{"formula": "monoclinic ZrO2", "sg": "P21/c", "case": "interstitial C, net spin 1 μB at charge -1 and 0 μB at charge -2, in a metastable form at charge -1", "xc": "hybrid DFT (HSE06)", "remark": "one charge is never the lowest (negative U); the host also self-traps holes; from an extrapolated curve; such barriers missed their lab check, and real ones can be far lower", "hole capture barrier E_b (classical, CCD, initial charge state q = -2) [eV]": 1.30}
{"formula": "InGaZnO4", "sg": "P2/m", "case": "Mg on Zn's site next to a vacancy of Zn, with its cations ordered, net spin 1 μB at charge +1 and 0 μB at charge 0", "xc": "HISS", "remark": "one charge is never the lowest (negative U); from an extrapolated curve; such barriers missed their lab check, and real ones can be far lower", "hole capture barrier E_b (classical, CCD, initial charge state q = 0) [eV]": 0.01}
{"formula": "wurtzite ZnO", "case": "complex of H in an interstitial position and a Zn monovacancy (H_i–V_Zn), spin state with total moment 2 μB for defect charge +1 and 1 μB for defect charge 0", "xc": "HISS", "remark": "from an extrapolated curve; such barriers missed their lab check, and real ones can be far lower", "classical e⁻ capture barrier (CCD curve crossing, q_initial = +1) [eV]": 0.51}
{"formula": "bixbyite In2O3", "sg": "Ia-3", "case": "Mo on In's site next to a vacancy of In, on the In site with 6 O neighbours at a mean 2.18 Å and the In site with 6 O neighbours at a mean 2.19 Å, net spin 1 μB at charge +1 and 0 μB at charge 0", "xc": "DFT (r2SCAN)", "remark": "one charge is never the lowest (negative U); such barriers missed their lab check, and real ones can be far lower", "classical e⁻ capture barrier (CCD curve crossing, q_initial = +1) [eV]": 0.04, "Marcus barrier for electron capture in charge state +1 [eV]": 0.14}